First-principles data

periclase (MgO), at 3 GPa | PBE | mean electron effective mass: 0.35 m_e